First-principles data

Calculations on IrPt (space group Pmma) with PBEsol+SOC yield a density of states within about 0.2 eV of the Fermi level of 1.507 states/eV per atom.
With MACE-MPA-0 (machine-learned potential), we obtain for K6Zn3O (space group C2/m) an energy of formation of -0.2 eV/atom.
With PET-OMat-S (machine-learned potential), we obtain for B4N3P (space group Pm) an energy of formation of -0.6 eV/atom.
Calculations on MgNi2Al (space group P6_3/mmc) with DFT (PBEsol) yield a volume of 14 Å³/atom.
Calculations on Hf3Sn (space group Pm-3m) with SevenNet-l3i5 (machine-learned potential) yield a lowest optical phonon at the zone centre (negative if imaginary) of 73.89 cm⁻¹.
With DFT (r2SCAN), we obtain for Na2K3Br5 (space group C2/m) a lowest optical phonon at the zone centre (negative if imaginary) of 43.68 cm⁻¹, a mean electronic relative permittivity of 2.555 and a long-wavelength refractive index (mean over directions) of 1.599.
With SevenNet-l3i5 (machine-learned potential), we obtain for Li3CoO4 (space group Cmmm) (remark: not the ground state) a volume of 8 Å³/atom.
Calculations on Mg2ZnO3 (space group Cc) with B1WC yield a calculated band gap of 3.9 eV.